First-principles data

We ran PET-OMat-S (machine-learned potential) on Mo3Ru3Ge2Si in P-6 and found that its Voigt–Reuss–Hill shear modulus is 78.56 GPa, its Hill-averaged Young's modulus is 211.2 GPa, its c11 is 336.9 GPa, its c12 is 177.0 GPa, its c13 is 171.6 GPa and its c33 is 316.6 GPa.
When Al2TeSe in P-6m2 is calculated with rSCAN, the calculated lowest direct bandgap is 1.624 eV.
We ran PBE on Fe3S4 in Fd-3m and found that its calculated density is 4.615 g/cc, its mean nearest-neighbour distance is 2.190 Å, its lattice constant a is 9.478 Å and its average distance from the S site to its 4 nearest neighbors is 2.275 Å. As measured, it has a density of 4.079 g/cm³ (greigite, calculated from X-ray cell) and a = 9.88 Å (greigite, spinel type).
When Pb2TiSnO6 in P4/mmm (at 12 GPa) is calculated with MACE-MPA-0+D3(BJ) (machine-learned potential), the V/N is 12.2 Å3/atom.
We ran PBEsol on Zn2AgBiO4 in Pmc21 (+1.5% biaxial strain in the (001) plane) and found that its distance from O to its farthest first-shell neighbor is 2.160 Å and its strain perpendicular to the (001) plane is -0.971 %.
When Mg2Cd3O5 in Imm2 (on the lattice of Mg2Cu3O5) is calculated with TPSS, the calculated energy gap is 0.63 eV.
When 4H-ZnS ((0001)-plane biaxial strain: -0.75%) is calculated with PET-OMat-S (machine-learned potential), the E(ε) − E(0) is 1.074 meV atom⁻¹ and the average in-plane stress (tensile positive) is -1.142 GPa.
We ran PET-OMAD-S (machine-learned potential) on In5N2As3 in R3m (+0.8% strain applied along the [0001] axis) and found that its V/N is 22.8 Å3/atom.
We ran HSE06@PBE on K3As in Fm-3m and found that its calculated lowest direct bandgap is 1.349 eV.
We ran PET-MAD-S 1.6 (machine-learned potential) on MgScS2I in I-4m2 (remark: without LO-TO splitting) and found that its maximum zone-center phonon frequency (no LO-TO splitting) is 360 cm⁻¹.
When pyrite IrO2 (under biaxial strain of +2% in the (111) plane, other dimensions fixed) is calculated with PET-OMat-S (machine-learned potential), the E(ε) − E(0) is 15.40 meV atom⁻¹ and the average in-plane stress (tensile positive) is 12.04 GPa.
When oP10-FeB4 ((010)-plane biaxial strain: -3%) is calculated with PBEsol, the distance from B to its farthest first-shell neighbor is 2.079 Å and the strain perpendicular to the (010) plane is 1.482 %.